[PBEsol] SnSi₇ (space group #156), substitutional As impurity at the Si site (As_Si) (site 1 of 7), 1 out of 28: density of states within about 0.4 eV of the Fermi level = 0.149 states/eV per atom
[r2SCAN] Ta3Nb3C2N (space group P3): density of states within about 0.4 eV of the Fermi level = 0.341 states/eV per atom